Computed values

When Hf2Sn (101) (space group #140) (12.9-Å-thick slab) is calculated with r2SCAN, the theoretical Eg is 0.0 eV.
We ran rev-vdW-DF2 on La2Rh3Ge (10-10) (space group #194) (9.7-Å-thick slab) and found that its theoretical Eg is 0.0 eV.
When the neutral O vacancy (V(O)) in Fischer's salt (K3CoN6O12) (supercell size: 44 atoms, reference: pure elements) is calculated with HSE06 (remark: doubtful: it includes the strain energy of another functional's geometry), the energy of formation is 2.1 eV.
We ran LDA on RhSb3S8 (space group #166) and found that its DOS within ~0.4 eV of EF is 0.423 states/eV per atom.
When Ca substituting for Ba in BaPdNiZn (space group R3m) (1 in 8) is calculated with N12, the DOS within ~0.4 eV of EF is 0.503 states/eV per atom.
We ran HSE06 on HgGeS (space group #156) and found that its theoretical minimum direct band gap is 1.868 eV.
We ran AM05 on Rb2CuAgZn2S4 (space group C2/m) (remark: doubtful: it includes the strain energy of another functional's geometry) and found that its ΔEf is -0.7 eV/atom.
We ran r²SCAN-L on HfAgZn (space group P-62m) and found that its DOS within ~0.4 eV of EF is 0.589 states/eV per atom.
When SrRhAs (space group P63/mmc) is calculated with r²SCAN+SOC (remark: doubtful: it includes the strain energy of another functional's geometry), the ΔEf is -0.9 eV/atom.
We ran SG4 on the (010) surface of Sr2ZrSnO6 (space group P21/c) (5.8 Å film) and found that its CBM depth below vacuum is 1.9 eV.
We ran PBEsol on the neutral Sr vacancy (V(Sr)) in SrTaNO2 (space group #99) (30-atom host supercell) (remark: doubtful: the moment doesn't fit the electron count, so bands are partly filled on this k-mesh) and found that its total magnetic moment per cell is 1.258 Bohr magnetons and its largest atomic spin magnetic moment is 0.182 Bohr magnetons.
When Co5NiAl2 (space group #38) is calculated with PBEsol, the net magnetization is 0.8 μB/atom.
When a neutral interstitial N atom (N(i)) in NpSbSe (space group #129) (supercell size: 24 atoms, reference: pure elements) is calculated with HSE06 (remark: doubtful: it includes the strain energy of another functional's geometry), the energy of formation is 2.0 eV.
When CaZnIn (10-10) (space group #189) (18.8-Å-thick slab) is calculated with PBEsol, the DOS within ~0.2 eV of EF is 0.569 states/eV per atom.
We ran HSE06 on a Nb-on-Hf substitution (Nb(Hf)) (site 1 of 2) in Hf3ZrC4 (space group #123) (substitution level 1/12) and found that its DOS within ~0.4 eV of EF is 0.111 states/eV per atom.
When Ga4AlN2P3 (11-20) (space group #160) (7.2-Å-thick slab) is calculated with HSE12s, the theoretical minimum direct band gap is 1.990 eV.
When a two-dimensional crystal of P (space group #164) (layer count 2) is calculated with rev-vdW-DF2, the average distance from each atom to its closest neighbor is 2.269 Å, the height difference Δz between the highest and lowest atoms is 5.793 Å and the mean layer spacing is 4.543 Å.
When a Ca-on-Sr substitution (Ca(Sr)) in SrAl4O7 (space group #15) (substitution level 1/4) is calculated with PBEsol, the energy of substitution is 0.1 eV.
We ran SevenNet-l3i5 (machine-learned potential) on a Si-on-O substitution (Si(O)) in NaCl-type BaO (substitution level 1/27) and found that its energy of substitution is 7.4 eV.
When Zr6NO2 (001) (space group #58) (19.4-Å-thick slab) is calculated with PBEsol, the surface energy σ is 1.9 J/m².
We ran PBEsol on Ni substituting for Mn in Mn2CoB2 (space group Cmmm) (12.5% Ni) and found that its DOS within ~0.4 eV of EF is 0.746 states/eV per atom, its degree of spin polarisation around EF is -5.21 %, its total magnetic moment per cell is 17.48 Bohr magnetons and its largest atomic spin magnetic moment is 2.053 Bohr magnetons.
When a neutral interstitial H atom (H(i)) in Li2SiO3 (space group #36) (36-atom host supercell) is calculated with LAK, the theoretical largest gap near EF is 5.824 eV and the theoretical energy of the lowest unoccupied state relative to the highest occupied state is 0.000 eV.
We ran PBEsol on Y3Ag2In (110) (space group #123) (10.2-Å-thick slab) and found that its surface energy σ is 1.1 J/m².
When the neutral O vacancy (V(O)) (site 3 of 4) in LiYbW2O8 (space group #13) (48-atom host supercell) is calculated with r2SCAN, the DOS within ~0.4 eV of EF is 0.349 states/eV per atom.
When ThOI2 (space group #160) is calculated with r²SCAN+D3(BJ), the hole effective mass (harmonic mean over directions) is 0.526 m₀.
We ran MS-PBEl on InSn2Te4 (110) (space group #122) (7.4-Å-thick slab) and found that its electron work function is 4.7 eV.
We ran r2SCAN on LaAuO (11-20) (space group #166) (8.1-Å-thick slab) and found that its VBM depth below vacuum is 3.8 eV.
When Fe2Pd2Ni5 (space group #12) is calculated with EAM (force field), the mean atomic volume is 12 A^3/atom.
When Hf2Ir (001) (space group #139) (5.2-Å-thick slab) is calculated with HSE06 (remark: doubtful: it includes the strain energy of another functional's geometry), the surface energy σ is 2.3 J/m².
When In5Ga2P3Sb4 (space group #8) is calculated with HISS, the theoretical energy of the lowest unoccupied state relative to the highest occupied state is 0.000 eV.
When V substituting for Mn in Mn3Al9Si (space group P63/mmc) (1 in 6) is calculated with MS0, the energy of substitution is 0.2 eV.
We ran MACE-MPA-0 (machine-learned potential) on Cu2ZnGa2Se5 (space group #8) and found that its G_VRH is 25.26 GPa, its E_VRH is 66.15 GPa, its max. Γ phonon freq. (computed cell) is 245.1 cm^-1, its Poisson's ratio (Voigt–Reuss–Hill average) is 0.309, its polycrystalline P-wave velocity is 4.169 km s⁻¹ and its polycrystalline transverse sound velocity is 2.190 km s⁻¹.